DFT results

Within r²SCAN+rVV10 with HSE06 band edges, F incorporated on the Te sublattice (F_Te) in MgCdTeSe [R3m, #160] is found to have a (+/-) level relative to the valence band maximum of 0.83 eV and a (+/-) level's depth below the conduction band minimum of 1.00 eV.
Within DFT-HSE06, the H–Si complex (H_i–Si_Ga) in CuAu-type InGaAs2 (chemically ordered alloy) (remark: Si_Ga–H_i(+2) can rearrange into a lower defect) is found to have a (2+/0) level relative to the valence band maximum of 0.28 eV and a (2+/0) level's depth below the conduction band minimum of 0.35 eV.
Ga on Zr's site next to N on O's site in monoclinic ZrO2 [P21/c] was studied in DFT-HSE06 (remark: Ga_Zr–N_O(+6) may not be converged), where its (6+/4+) level relative to the valence band maximum equals 0.41 eV and its (6+/4+) level's depth below the conduction band minimum equals 4.80 eV.
A vacant P site (Va_P) in Sr2ZnP2 [Ibam, #72] was studied in DD-RSH-CAM (remark: further charges may be stable), where its (2+/+) level relative to the valence band maximum equals 0.34 eV and its (2+/+) level's depth below the conduction band minimum equals 1.27 eV.
F incorporated on the S sublattice (F_S) in Y3CuGeS7 [P63, #173] (6c (0.1, 0.26, 0.55)) was studied in r²SCAN with HSE06 band edges (remark: further charges may be stable), where its (+/-) level relative to the valence band maximum equals 2.25 eV and its (+/-) level's depth below the conduction band minimum equals 0.61 eV.
Hf vacancy in Hf3GeO8 [I-42m] (site 2a at 0 0 0) was studied in r²SCAN with HSE06 band edges (remark: further charges may be stable), where its (2+/3-) level relative to the valence band maximum equals 1.42 eV, its (2+/3-) level's depth below the conduction band minimum equals 4.96 eV, its (3-/4-) level relative to the valence band maximum equals 1.54 eV and its (3-/4-) level's depth below the conduction band minimum equals 4.85 eV.
Zn vacancy in Zn3WN4 [Pmn21] (site 2a at 0 0.17 0) was studied in DFT-HSE06 (remark: further charges may be stable), where its (-/2-) level relative to the valence band maximum equals 0.77 eV and its (-/2-) level's depth below the conduction band minimum equals 3.08 eV.
Within DFT-HSE06, F incorporated on the Se sublattice (F_Se) in La3CuGeSe7 [P63, #173] (6c (0.1, 0.58, 0.26)) is found to have a (+/-) level relative to the valence band maximum of 1.21 eV and a (+/-) level's depth below the conduction band minimum of 0.94 eV.
Within DFT-HSE06, a vacant P site (Va_P) in Cd2SnGeP4 [I-4, #82] is found to have a (+/0) level relative to the valence band maximum of 0.60 eV, a (+/0) level's depth below the conduction band minimum of 0.80 eV, a (0/-) level relative to the valence band maximum of 0.87 eV and a (0/-) level's depth below the conduction band minimum of 0.53 eV.
Within DFT-HSE06, Al incorporated on the Zr sublattice (Al_Zr) in perovskite barium zirconium trisulfide [Pnma, #62] (remark: further charges may be stable) is found to have a (3+/-) level relative to the valence band maximum of 0.87 eV and a (3+/-) level's depth below the conduction band minimum of 0.94 eV.
Within r²SCAN with HSE06 band edges, the H interstitial (H_i) in zinc orthosilicate-II is found to have a (+/-) level relative to the valence band maximum of 4.05 eV and a (+/-) level's depth below the conduction band minimum of 0.69 eV.
Zn incorporated on the In sublattice (Zn_In) in Mg2InPN4 [Pmn21, #31] was studied in r²SCAN with HSE06 band edges (remark: further charges may be stable), where its (0/-) level relative to the valence band maximum equals 0.77 eV and its (0/-) level's depth below the conduction band minimum equals 2.45 eV.